First-principles data

| Formula | Symmetry | System | Functional | Result |
|---|---|---|---|---|
| VMn2Al5 | No. 139 | - | SevenNet-l3i5 (machine-learned potential) | ΔEf -0.27 eV atom⁻¹ |
| SiO2 | No. 9 | ε_biax = -0.75% in the (001) plane | r²SCAN | E_strained − E_unstrained 0.598 meV per atom; average in-plane normal stress (+ tensile, − compressive) -0.487 GPa |
| Al4P3Sb | No. 115 | - | HSE | theoretical band gap 1.27 eV |
| AuCl3 | No. 14 | +2.25% (001) biaxial strain, out-of-plane dimension fixed | rev-vdW-DF2 | theoretical direct gap Eg,dir 1.170 eV |